Calculated properties

## Fe11Pt5 (P4/mmm)
r²SCAN results
compression modulus: 198 GPa

## Ba2BeN2 (I4/mmm)
r²SCAN results
formation energy per atom: -0.86 eV per atom

## Cr4Ni15Ga (I4/m)
r²SCAN results
density ρ: 8.77 g/cm^3
E_hull (compound itself excluded from the hull): 29 meV/atom
cohesive energy per atom: 4.36 eV per atom
DOS at the Fermi level: 0.93 per eV per atom

## HgTl6 (R-3)
r²SCAN+rVV10 results
density ρ: 11.93 g/cm^3
E_hull (compound itself excluded from the hull): 12 meV/atom
cohesive energy per atom: 2.12 eV per atom
DOS at the Fermi level: 0.46 per eV per atom

## cubic Nb3Sn, (310) facet
r²SCAN results
surface energy σ: 2.09 J/m²

## AlB2-type ZrB2 (P6/mmm)
r²SCAN results
Wulff shape elongation: 1
equilibrium morphology flatness: 1
Wulff-shape surface energy Σγ_hkl A_hkl/ΣA_hkl: 3.076 J/m²
formation energy of a 5 nm nanoparticle: -0.811 eV per atom
sphericity of the Wulff shape: 0.94

## Pt7Au (Fm-3m), interstitial Li atom
r²SCAN results
remark: sensitive to the k-mesh
Li binding energy (one added atom): -1.37 eV
intercalation voltage for one added Li atom: -1.37 V

## Fe5SiB2 (I4/mcm), species: O2
r²SCAN results
energy liberated on incorporation of O2: 8.57 eV per molecule
O2 mass uptake (step 1): 4.9 %